DFT results

Within r²SCAN, Si-site Sc in zircon-type HfSiO4 (remark: the spin is unsure; this charge state isn't settled) is found to have a local moment on the Sc atom (charge +2, in its PAW sphere) of -0.01 μB.